According to DFT-r2SCAN, interstitial O in amorphous InGaZnO4 (at a site where it rests at charge 0 as a peroxide ion, with O bonded to Zn at 2.05 Å, Ga at 2.07 Å, and O bonded to Ga at 1.95 Å, Zn at 2.10 Å, In at 2.28 Å) (remark: a learned potential made the glass; not checked against measurements, and a related check on crystals missed; the RPA puts such levels lower in energy; one site in one model) has a transition level ε(2-/0) measured down from the CBM of 0.96 eV.